Computed values

Task: estimate the r2SCAN+D4 result for the (10-11) surface of CuI [P-3m1].
Answer: specific surface energy 0.17 J/m^2

Q: What does r2SCAN+U give for Ga₃CrO₆ [P2₁/m]?
A: The ΔEf is -2.23 eV atom⁻¹.

Task: estimate the r2SCAN result for V₃(PO₄)₂ [P2₁/c].
Answer: ρ_calc 3.81 g cm⁻³, E_hull (compound itself excluded from the hull) 78 meV atom⁻¹ and cohesion energy 5.75 eV atom⁻¹

Q: What does a search for hops corrected in HSE06 (with a learned potential, which alone relaxed some or all structures) give for Bi₂HgO₄ [P2₁/c] (ion: O, by: vacancy, directions: 1)?
A: The HSE06 hybrid-functional diffusion barrier of oxygen vacancies along the easiest route is 0.02 eV.

Task: estimate the r2SCAN result for Mn₃Pt₄Al [P4/mmm].
Answer: ΔEf -0.85 eV atom⁻¹

Q: What does r2SCAN give for the (001) surface of Zn2Sn2AsP3 [C2]?
A: The specific surface energy is 0.76 J/m^2.

Task: estimate the OFR2 result for MgHf6N3S6 [P-31m].
Answer: V/N 16.5 Å3/atom

Task: estimate the r2SCAN+rVV10 result for Mg₉W₄Mo₄(OH)₂N₁₆ [P3̄m1].
Answer: V/N 9.3 Å3/atom

Q: What does r2SCAN give for La₂TiIrO₆ [P2₁/c]?
A: The maximum local magnetic moment is 0.57 μ_B, the μ0M is 0.00 T and the E(lowest non-FM order) − E(FM) is -3 meV per magnetic atom.

Task: estimate the DD-r2SCANH result for Ca₃Sc₄O₉ [C2/m].
Answer: lowest direct band-to-band transition energy minus band gap in DD-r2SCANH 0.18 eV

Task: estimate the r2SCAN+rVV10 result for NiAuBi₃ [P6₃mc].
Answer: G 15 GPa and elastic modulus (E) 42 GPa

Task: estimate the r2SCAN result for Ba₂BiInO₆ [Fm3̄m].
Answer: G 80 GPa and elastic modulus (E) 200 GPa

Q: What does r2SCAN give for LiCr₄N₅ [R3̄m]?
A: The compression modulus is 200 GPa.

Task: estimate the r2SCAN+rVV10 result for a H interstitial defect (Hᵢ) in In₄SbTe₃ [Pm3̄m].
Answer: change in total magnetization of the cell upon insertion of one H atom 0.00 μ_B

Task: estimate the r2SCAN result for the (100) surface of Y₂CrB₆ [Pbam].
Answer: specific surface energy 2.76 J/m^2

Task: estimate the derived from HSE06, and from the study of doping limits (r2SCAN+rVV10, against HSE06's band edges) result for defect chalcopyrite ZnAl₂Te₄.
Answer: energy span from the hole-doping limit to the electron-doping limit 1.37 eV

Q: What does r2SCAN give for In₈Ga₃N₁₁ [P2₁]?
A: The r2SCAN high-frequency relative permittivity is 7.73.

Q: What does r2SCAN give for ScTi₃Ni₁₂ [Im3̄m]?
A: The rms Fermi velocity is 3.30 10⁵ m/s, the plasma frequency along the a axis is 2.89 eV, the plasma frequency along the b axis is 2.89 eV and the plasma frequency along the c axis is 2.89 eV.

Q: What does r2SCAN give for a neutral O vacancy (V_O) in Cd₂Ir₂O₇ pyrochlore?
A: The net magnetic moment of the vacancy supercell relative to the pristine supercell is -1.04 μ_B.

Task: estimate the HSE06 result for SrCaSe2 [R-3m].
Answer: theoretical minimum direct band gap 3.82 eV and theoretical band gap in the presence of spin-orbit coupling 2.85 eV

Task: estimate the HSE06 result for Sc₂CO [R3̄m].
Answer: theoretical minimum direct band gap 1.00 eV

Task: estimate the r2SCAN, with faces that a learned potential relaxed and DFT didn't result for Al2SnS4 [I4].
Answer: E_form of a 5 nm particle from MLFF-relaxed slabs not re-relaxed in DFT -0.921 eV atom⁻¹

Task: estimate the r2SCAN result for the (010) surface of GdBi₁₅O₁₆(SO₃)₈ [P1].
Answer: specific surface energy 0.47 J/m^2

Q: What does r2SCAN give for Eu₂Pd₃Ag₁₄ [R3̄m]?
A: The ΔEf is -0.18 eV atom⁻¹.